Computed values

According to HSE06 hybrid DFT, orthorhombic Ti₅WGe₂Si₂ (space group Cmmm, orthorhombic) has a density of states N(E) averaged over approximately EF ± 0.2 eV of 0.506 states/eV per atom.

At the DFT-LDA level, a (10-10) slab of trigonal InGa₃Al₂N₆ (space group P31m, trigonal) (film 14.5 angstroms in thickness) shows an ionisation energy of 6.23 eV.

At the N12 level, RbRuCl6 (space group R-3m) shows a largest on-site spin moment of 1.793 Bohr magnetons.

At the DFT (PBEsol) level, a (001) slab of orthorhombic V₂Pd₃ (space group Cmcm, orthorhombic) (film 4.3 angstroms in thickness) shows a work function Φ of 4.78 eV.

At the rev-vdW-DF2 level, a (110) slab of orthorhombic Cd₂HgSSe₂ (space group Cmc2₁, orthorhombic) (film 12.8 angstroms in thickness) shows an ionisation energy of 5.83 eV.

According to N12, a two-dimensional structure of monoclinic divanadium pentoxide (V₂O₅) (space group P2₁/c, monoclinic) (1 layer thick) has an electron affinity (EA) of 6.50 eV. As measured, V2O5 (Pmmn) has an electron affinity of 6.46 eV.

At the DFT (PBEsol) level, a (010) slab of monoclinic CuIrS₂ (space group P2₁/m, monoclinic) (film 12.5 angstroms in thickness) shows a mean nearest-neighbor separation of 2.184 Å, a slab thickness between the outermost nuclei of 10.55 Å and a minimum distance between any two atoms of 2.116 Å.

According to r2SCAN meta-GGA, monoclinic In₅Ga₃P₄As₄ (space group Cm, monoclinic) has a lattice parameter along the a axis of 27.11 Å, a cell length b of 4.132 Å and a c of 7.152 Å.

According to DFT (PBEsol), monoclinic VRuRh₄ (space group P2/m, monoclinic) has a bulk modulus K of 291 GPa.

According to r2SCAN meta-GGA, an In(Al) center in tetragonal NpPd₅Al₂ (space group I4/mmm, tetragonal) (x_In = 25%) (remark: not the ground state; doubtful: the cell isn't fully relaxed) has a density of states N(E) averaged over approximately EF ± 0.4 eV of 0.487 states/eV per atom, a near-EF spin polarization of 43.17 %, a M_tot per cell of 7.566 Bohr magnetons and a largest on-site spin moment of 3.726 Bohr magnetons.

According to DFT-LDA, a Si(Ge)⁰ center (site 4 of 8) in rhombohedral ordered Si₀.₅Ge₀.₅ (space group R3m, rhombohedral) (48-atom simulation cell, Si-rich chemical potentials) (remark: doubtful: it includes the strain energy of another functional's geometry) has an energy of formation of 0.04 eV.

According to DFT (PBEsol), tetragonal Y₅Cu₄Ga (space group P4/mmm, tetragonal) has a formation energy of -0.31 eV per atom.

At the DFT (PBEsol) level, a neutral Pt-on-Ru antisite (next to 6 Pt and 6 Ru) in Ru5Pt3 (space group Cmm2) (32-atom cell, Ru-rich) shows an energy of formation of 0.16 eV.

At the BEEF-vdW level, a (100) slab of tetragonal YPt₂GaGe (space group P4/nmm, tetragonal) (film 8.3 angstroms in thickness) (remark: doubtful: it includes the strain energy of another functional's geometry) shows a surface energy σ of 1.08 J/m².

At the r2SCAN meta-GGA level, Sb substituting for Ir in CaIrO3 (space group P6322) (1 in 6) shows a density of states N(E) averaged over approximately EF ± 0.4 eV of 0.385 states/eV per atom.

At the HSE06 hybrid DFT level, a (11-20) slab of trigonal HgGeSe (space group P3m1, trigonal) (film 7.9 angstroms in thickness) shows a calculated band-gap energy of 1.14 eV.

At the DFT-LDA level, a two-dimensional structure of rhombohedral TaS₂H (space group R3m, rhombohedral) (1 layer thick) shows a cleavage energy of 0.19 J/m².

At the DFT-LDA level, a Ta(Pt) center in hexagonal Pt₂B (space group P6₃/mmc, hexagonal) (sublattice concentration 1/16) shows a density of states N(E) averaged over approximately EF ± 0.4 eV of 0.505 states/eV per atom.

At the PBEsol+DMFT level, an I(Se) center in tetragonal Pd₅HgSe (space group P4/mmm, tetragonal) (sublattice concentration 1/4) shows a largest paramagnetic-state d-shell local moment at long times of 0.024 Bohr magnetons and a max. d-shell μ_inst of 0.677 Bohr magnetons.

At the revM06 level, a Liᵢ⁰ center in tetragonal Cs₂ZrBr₅I (space group I4mm, tetragonal) (periodic cell with 36 atoms) shows a calculated largest Eg near the Fermi energy of 2.820 eV, a M_tot per cell of 1 Bohr magnetons and a largest on-site spin moment of 0.363 Bohr magnetons.

At the r2SCAN meta-GGA level, a v(Co)⁰ center in tetragonal Ru₂CoNi₂Al₅ (space group P4mm, tetragonal) (periodic cell with 40 atoms) shows a density of states N(E) averaged over approximately EF ± 0.4 eV of 0.394 states/eV per atom, a near-EF spin polarization of 3.61 %, a M_tot per cell of 1.142 Bohr magnetons and a largest on-site spin moment of 0.793 Bohr magnetons.

According to SG4, a neutral Sr vacancy in Sr2IrZn7 (space group P-4m2) (30-atom cell, from the pure elements) (remark: doubtful: it includes the strain energy of another functional's geometry) has an energy of formation of 3.34 eV.

At the SOGGA level, a Ge(Ga) center (site 1 of 3) in rhombohedral Ga₃AlP₂Sb₂ (space group R3m, rhombohedral) (sublattice concentration 1/12) (remark: doubtful: it includes the strain energy of another functional's geometry) shows a ΔE_sub of 1.03 eV.

According to DFT (PBEsol), Rh5Cu (space group P4/mmm) has a formation energy of 0.04 eV per atom.

According to MACE-MPA-0 (machine-learned potential), a (11-20) slab of trigonal YSc₂S₃ (space group P-3m1, trigonal) (film 7.4 angstroms in thickness) has a surface energy σ of 0.86 J/m².

According to PET-OMAD-S (machine-learned potential), Au2InSn (space group Pmmn) has a VRH shear modulus G of 21.90 GPa, a polycrystalline Young's modulus (Hill) of 60.48 GPa, a Poisson's ratio (Voigt–Reuss–Hill average) of 0.381, a polycrystalline longitudinal elastic wave velocity vl of 3.104 km s⁻¹, a speed of sound (shear waves, polycrystal) of 1.363 km s⁻¹ and a θD^el of 163.3 K.

According to r2SCAN meta-GGA, Ta2Nb4CN5 (space group Pmm2) has a density of states N(E) averaged over approximately EF ± 0.4 eV of 0.295 states/eV per atom.

According to HSE06+D3(BJ), a Hᵢ⁰ center in trigonal W₂TiMoS₈ (space group P3m1, trigonal) (48-atom supercell, referenced to the pure elements) (remark: doubtful: it includes the strain energy of another functional's geometry) has an energy of formation of 0.10 eV.

According to DFT (PBEsol), the (100) surface of TiPdNiAu (space group I-4m2) (9.6 Å film) has a calculated band-gap energy of 0.00 eV.

According to r²SCAN+rVV10, Ta2WSnS8 (space group P1) has a density of states N(E) averaged over approximately EF ± 0.4 eV of 0.355 states/eV per atom.

According to HSEsol, monoclinic Hf₂CoAu (space group P2₁/m, monoclinic) has a calculated band-gap energy of 0.00 eV.

According to r2SCAN meta-GGA, rhombohedral gadolinium nickelate (GdNiO₃) (space group R-3c, rhombohedral) has a bulk modulus K of 201 GPa.